| crystal | symmetry | case | functional | E_form of the lowest-energy stoichiometric antisite pair [eV] |
|---|---|---|---|---|
| Al3SbP2 | P-421m | - | r2SCAN+rVV10 | 3.07 |
| Fe3Mn2O2 | I4/mmm | elements: metals | DFT-r2SCAN | 0.55 |
| Ni7Hf | Fm-3m | elements: metals | DFT-r2SCAN | -1.27 |
| MgBe2P2 | P-3m1 | elements: metals | DFT-r2SCAN | 2.24 |
| VAg2CsSe4 | Ama2 | elements: metals | r2SCAN+rVV10 | 1.32 |
| Ni9Mg2Pr | R-3m | - | DFT-r2SCAN | 0.84 |
| Ta3LaSe6 | P63/mcm | elements: metals | r2SCAN+rVV10 | 5.03 |
| CuZr2As | P21/m | - | DFT-r2SCAN | 0.88 |
| SnFeNb | Pnma | - | DFT-r2SCAN | 0.56 |
| SnScNaO4 | Pmc21 | elements: metals | DFT-r2SCAN | 0.09 |
| PtSc2Ge6 | Cmmm | elements: metals | DFT-r2SCAN | 1.26 |
| HgBaTe2 | I4/mcm | elements: metals | r2SCAN+rVV10 | 1.79 |